Computed values

## Nb2GaSb3 (P-4m2)
PBEsol+DMFT results
largest long-lived d-shell local moment in the paramagnetic state: 0.111 μ_B
maximum short-time (τ = 0) d-shell moment: 1.734 μ_B
QP mass enhancement: 1.083

## cobalt zinc silicide (Co2Zn2Si) (P-3m1)
PBEsol+DMFT results
largest long-lived d-shell local moment in the paramagnetic state: 0.124 μ_B
maximum short-time (τ = 0) d-shell moment: 1.328 μ_B
QP mass enhancement: 1.315

## Mo2Pt2Se7Te (P3m1)
PBEsol+DMFT results
largest long-lived d-shell local moment in the paramagnetic state: 0.422 μ_B
maximum short-time (τ = 0) d-shell moment: 1.925 μ_B

## Ir2NiGa intermetallic (P4/mmm)
PBEsol+DMFT results
largest long-lived d-shell local moment in the paramagnetic state: 0.164 μ_B
maximum short-time (τ = 0) d-shell moment: 1.067 μ_B
QP mass enhancement: 1.233